crystal	system	functional	ionization potential (IP) [eV]
(111)-oriented alpha-Ge surface	6.7 Å film with H-terminated surfaces	GGA-PBE	4.65
(100)-oriented MgSiO3 perovskite surface	7.4 Å thick	GGA-PBE	6.55